| formula | symmetry | case | theory | remark | result | observed |
|---|---|---|---|---|---|---|
| orthorhombic LiScBr4 (lithium scandium bromide) | Cmmm, #65 | - | r2SCAN | doubtful: it includes the strain energy of another functional's geometry | E_form -1.99 eV per atom | - |
| tetragonal Sr2RuSnO6 (strontium ruthenium tin oxide) | P4/mcc, #124 | - | SevenNet-0 (machine-learned potential) | - | mean atomic volume 13.3 Å³ per atom | - |
| monoclinic MnPTe3 | C2/m, #12 | - | LDA | - | E_form 0.04 eV per atom | - |
| Ge2Si | Pm | - | PBE | - | E_form 0.03 eV per atom | - |
| monoclinic GeHfO8SnZr | Pm, #6 | -1.5% uniaxial strain parallel to [001] | PBE | - | calculated energy band gap 2.19 eV | - |
| rhombohedral YScIn2N4 (yttrium scandium indium nitride) | R-3m, #166 | - | MACE-MPA-0 (machine-learned potential) | - | bulk elastic modulus 136 GPa | - |
| rutile O2W | P42/mnm, #136 | - | PBE | doubtful: it includes the strain energy of another functional's geometry | E_form -1.87 eV per atom | O2W (P21/c): formation enthalpy = -570 kJ/mol (298 K) |
| As2Te3 | - | two-dimensional structure | PBEsol | - | unit-cell parameter a 3.981 Å; cell parameter along the b axis 9.961 Å; average distance from each atom to its closest neighbor 2.714 Å; vertical height h between the lowest and highest atoms 5.987 Å; shortest As–X distance (X in the first shell) 2.636 Å; longest As bond length in the first coordination shell 2.925 Å | - |
| rhombohedral AsGaInSb | R3m, #160 | - | PET-OMAD-S (machine-learned potential) | - | bulk elastic modulus 47 GPa | - |
| monoclinic GePt3Si3Ti | Pm, #6 | -2% uniaxial strain parallel to [010] | PBE | - | longest Pt bond length in the first coordination shell 2.966 Å; average transverse strain 0.662 % | - |
| GeSb2Te4 | I-4m2 | at 3 GPa | PBEsol | - | unit-cell parameter a 5.916 Å; unit cell dimension c 11.61 Å; crystallographic density D_x 6.758 g/cm³; average distance from each atom to its closest neighbor 2.908 Å | GeSb2Te4 (stable, layered, R-3m) at ambient pressure: density = 6.467 g/cm³ (calculated from lattice parameters) |
| monoclinic In3Li5O4 (indium lithium oxide) | C2/m, #12 | - | PBEsol+D3(BJ) | - | mean density of states in a window of roughly ±0.4 eV centred on E_F 0.153 states/eV per atom | - |